## TaNbAs4 [Cm], +3% uniaxial strain along [001], other dimensions held
MACE-MPA-0 (machine-learned potential) results
lowest zone-centre optic mode frequency (negative when imaginary): 111.3 cm-1

## Ba2GaAl [R3m], +4.5% biaxial strain in the (0001) plane, other dimensions held
PET-OMat-S (machine-learned potential) results
lowest zone-centre optic mode frequency (negative when imaginary): 27.50 cm-1

## B1 K1 P2 Rb2 [I4/mmm]
r²SCAN results
lowest zone-centre optic mode frequency (negative when imaginary): -47.74 cm-1

## AlB3Sb2As2 [Cm]
GGA-PBEsol results
lowest zone-centre optic mode frequency (negative when imaginary): 42.75 cm-1

## niggliite (PtSn), -0.75% (0001) biaxial strain
HSE results
lowest zone-centre optic mode frequency (negative when imaginary): 82.14 cm-1

## CuAu-ordered CuAlSe<sub>2</sub>, +1.6% strain along the [110] axis, no transverse cell relaxation
HSE06+D3 results
lowest zone-centre optic mode frequency (negative when imaginary): 59.97 cm-1

## orthorhombic Cu<sub>2</sub>GeSe<sub>3</sub> [Imm2]
r²SCAN results
lowest zone-centre optic mode frequency (negative when imaginary): 53.02 cm-1
lattice thermal conductivity at room temperature, averaged over x, y and z: 5.541 W/mK
κ<sub>l</sub>,avg (300 K, no isotope scattering): 5.597 W/mK
experimental value: thermal conductivity 2.4 W/(m K) (polycrystal, 298 K)

## Sr2InTaO6 [Fm-3m]
PET-OMat-S (machine-learned potential) results
lowest zone-centre optic mode frequency (negative when imaginary): -163.6 cm-1